Computed values

gas-phase dissociation MgH(OiPr)⁻ → Mg(OiPr)⁻ + H
functional: ωB97M-V//ωB97X-D3(BJ)
remark: not checked against measurements
ΔE$_{diss}$(0 K): 1.89 eV

gas-phase dissociation HfEtCl3⁺ → HfCl3⁺ + C2H5
functional: ωB97M-V//ωB97X-D3(BJ)
remark: not checked against measurements
ΔE$_{diss}$(0 K): 1.88 eV

bond cleavage in isolated Nb(SiH$_{3}$)Cl$_{4}$⁻ giving NbCl$_{4}$ + SiH$_{3}$⁻
functional: ωB97M-V//ωB97X-D3(BJ)
remark: not checked against measurements
ΔE$_{diss}$(0 K): 2.87 eV

the gas-phase dissociation LuBr3⁻ → LuBr2 + Br⁻
functional: ωB97M-V//ωB97X-D3(BJ)
remark: not checked against measurements
ΔE$_{diss}$(0 K): 2.83 eV